tetragonal ordered Hf₀.₇₅Ti₀.₂₅O₂ [I4̄2m, tetragonal]
functional: GW (G₀W₀@PBE)
calculated minimum direct band gap: 5.572 eV

tetragonal HfZr₂TiO₈ [I4̄2m, tetragonal], (110) plane strained biaxially by -3%
functional: DFT-PBE
calculated minimum direct band gap: 3.483 eV

HfSn3S8, sheet
functional: HSE06@PBE
calculated minimum direct band gap: 1.854 eV

orthorhombic AlPb₂TaO₆ [Pmm2, orthorhombic]
functional: HSE06@PBE
calculated minimum direct band gap: 3.025 eV

monoclinic Ge₂SiN₄ [Pm, monoclinic], uniaxial strain ∥ [010]: +2%
functional: HSE06@PBE
calculated minimum direct band gap: 4.647 eV

SnSi7C8 [Pm], +1.5% shear strain between [010] and [100]
functional: HSE06@PBE
calculated minimum direct band gap: 2.534 eV

rhombohedral ordered MgSe₀.₅Te₀.₅ [R3m, rhombohedral]
functional: DFT-r2SCAN
calculated minimum direct band gap: 2.384 eV

orthorhombic Li₅PS₄Cl₂ [Amm2, orthorhombic]
functional: DFT-PBE
calculated minimum direct band gap: 2.740 eV